Simulation summary

GAM gives monoclinic MgHgPbGeAs4 (space group C2, #5) an energy of mixing from MgHgPb2As4 and MgHgGe2As4 in the I-4 structure of 6.451 meV/atom.
r2SCAN0 gives Mg2Hg2PbGe3As8 (space group C2) (remark: doubtful: it includes the strain energy of another functional's geometry) an energy of mixing from MgHgPb2As4 and MgHgGe2As4 in the I-4 structure of 11.24 meV/atom.